DFT results

When trigonal Ir6 O1 [P$\bar{3}$m1, no. 164] is calculated with r2SCAN, the shear modulus G is 76 GPa and the Young's modulus is 211 GPa.

We ran r2SCAN on orthorhombic O4 Sr1 U1 [Cmmm, no. 65] and found that its shear modulus G is 39 GPa and its Young's modulus is 105 GPa.

When trigonal As1 Li1 O6 Te1 [P321, no. 150] is calculated with r2SCAN+rVV10, the shear modulus G is 80 GPa and the Young's modulus is 201 GPa.

We ran r2SCAN on Mg3Pt6Ga2Sb [I4/mmm] and found that its shear modulus G is 40 GPa and its Young's modulus is 103 GPa.

We ran r2SCAN on rhombohedral N20 Nb12 Ta7 [R$\bar{3}$m, no. 166] and found that its shear modulus G is 204 GPa and its Young's modulus is 507 GPa.

When Cs2NaCrF6 [R-3m] is calculated with r2SCAN+U, the shear modulus G is 20 GPa and the Young's modulus is 52 GPa.

We ran r2SCAN on orthorhombic Ca2 Fe2 O5 [Ima2, no. 46] and found that its shear modulus G is 61 GPa and its Young's modulus is 159 GPa.

When PrIrH6 [R-3m] is calculated with r2SCAN, the shear modulus G is 49 GPa and the Young's modulus is 121 GPa.

When tetragonal O6 Rb2 Sr1 V2 [I4/mmm, no. 139] is calculated with r2SCAN, the shear modulus G is 34 GPa and the Young's modulus is 88 GPa.

When trigonal C1 Si1 [P$\bar{3}$m1, no. 164] is calculated with r2SCAN, the shear modulus G is 185 GPa and the Young's modulus is 431 GPa. Experiment gives C1 Si1 (phase not stated) a shear modulus of 181 GPa (ceramic, 99.99% pure) and a Young's modulus of 400 GPa (fibre).

When CsSc6Ir5PtAl2Te2 [P-4m2] is calculated with r2SCAN, the shear modulus G is 42 GPa and the Young's modulus is 104 GPa.

We ran r2SCAN on Co3IrPd4 [P4mm] and found that its shear modulus G is 80 GPa and its Young's modulus is 212 GPa.

When Cs2AsTe3 [P21/c] is calculated with r2SCAN+rVV10, the shear modulus G is 7 GPa and the Young's modulus is 18 GPa.

We ran r2SCAN+rVV10 on monoclinic C56 La9 [C2/m, no. 12] and found that its shear modulus G is 75 GPa and its Young's modulus is 185 GPa.

When monoclinic Be3 Cd8 O11 [Cc, no. 9] is calculated with r2SCAN, the shear modulus G is 33 GPa and the Young's modulus is 92 GPa.

When Sc3Zr7Pt7Au3Pb7Sn3 [R3m] is calculated with r2SCAN+rVV10, the shear modulus G is 57 GPa and the Young's modulus is 150 GPa.

We ran r2SCAN on monoclinic Ge1 Si3 Ta1 Ti1 [C2, no. 5] and found that its shear modulus G is 126 GPa and its Young's modulus is 300 GPa.

We ran r2SCAN+rVV10 on cubic Li4 Sn1 [P2$_1$3, no. 198] and found that its shear modulus G is 19 GPa and its Young's modulus is 45 GPa.

When rhombohedral Al2 Ba2 O8 Si2 Te1 [R$\bar{3}$, no. 148] is calculated with r2SCAN, the shear modulus G is 28 GPa and the Young's modulus is 72 GPa.

We ran r2SCAN on cubic Co2 Ga1 Ge1 [Fm$\bar{3}$m, no. 225] and found that its shear modulus G is 56 GPa and its Young's modulus is 152 GPa.

We ran r2SCAN on tetragonal O10 Ru1 Ti4 [P4$_2$/mnm, no. 136] and found that its shear modulus G is 107 GPa and its Young's modulus is 276 GPa.

We ran r2SCAN on monoclinic B2 O3 [C2/c, no. 15] and found that its shear modulus G is 41 GPa and its Young's modulus is 97 GPa. In the lab, B2 O3 (amorphous, glass) shows a shear modulus of 6.55 GPa (298 K) and a Young's modulus of 17.4 GPa (ultrasonic).

When hexagonal Pt3 Y7 [P6$_3$mc, no. 186] is calculated with r2SCAN, the shear modulus G is 19 GPa and the Young's modulus is 53 GPa.

When triclinic Mg3 O16 Rh1 W4 [P$\bar{1}$, no. 2] is calculated with r2SCAN+U, the shear modulus G is 64 GPa and the Young's modulus is 168 GPa.

When Cr4O5F2 [P-1] is calculated with r2SCAN+U+rVV10, the shear modulus G is 72 GPa and the Young's modulus is 185 GPa.

We ran r2SCAN on rhombohedral Ga1 N2 Ta1 [R3m, no. 160] and found that its shear modulus G is 118 GPa and its Young's modulus is 306 GPa.

We ran r2SCAN on orthorhombic Al2 O5 V1 [Cmcm, no. 63] and found that its shear modulus G is 109 GPa and its Young's modulus is 279 GPa.

When orthorhombic Hg1 Mg1 Se2 [Pmn2$_1$, no. 31] is calculated with r2SCAN+rVV10, the shear modulus G is 15 GPa and the Young's modulus is 40 GPa.

We ran r2SCAN+rVV10 on trigonal Nb4 S7 Se1 [P$\bar{3}$m1, no. 164] and found that its shear modulus G is 31 GPa and its Young's modulus is 77 GPa.

We ran r2SCAN on Lu3HfV4O12 [P21/m] and found that its shear modulus G is 81 GPa and its Young's modulus is 214 GPa.

When trigonal Cd4 S5 Zn1 [P3m1, no. 156] is calculated with r2SCAN+rVV10, the shear modulus G is 17 GPa and the Young's modulus is 48 GPa.

When cubic Mg4 Re25 [I$\bar{4}$3m, no. 217] is calculated with r2SCAN, the shear modulus G is 108 GPa and the Young's modulus is 291 GPa.